{"formula": "Ba4F4BrClI2", "sg": "I4mm", "xc": "r2SCAN", "remark": "doubtful", "directionally averaged hole effective mass (harmonic mean) [m_0]": 1.304}
{"formula": "Al2ScInO6", "sg": "No. 14", "xc": "vdW-DF-cx", "calculated direct gap E_g,dir [eV]": 1.815}